Cs2Na2Mg4SbAs3 (I4mm), -1.2% biaxial strain in the (001) plane / PBEsol / energy difference ΔE with respect to the unstrained lattice: 1.540 meV/atom / ⟨σ_∥⟩ (tension positive): -0.704 GPa
fluorite-type PtSn2, ε_biax = +1.2% in the (110) plane / PET-OMAD-S (machine-learned potential) / energy difference ΔE with respect to the unstrained lattice: 1.084 meV/atom / ⟨σ_∥⟩ (tension positive): 0.736 GPa
ordered Mg0.5Zn0.5Te (#115), +1.5% biaxial (100) strain at constant perpendicular cell length / AM05 / energy difference ΔE with respect to the unstrained lattice: 4.204 meV/atom / ⟨σ_∥⟩ (tension positive): 1.327 GPa
Sb2SO6 (#15), ε_biax = -2.25% in the (010) plane / PBEsol / energy difference ΔE with respect to the unstrained lattice: 3.227 meV/atom / ⟨σ_∥⟩ (tension positive): -1.786 GPa